DFT results

formula, space group, method, net magnetization [μ_B/atom]
Ca1 Cu2 Sr3, C2/m, r2SCAN, 0.05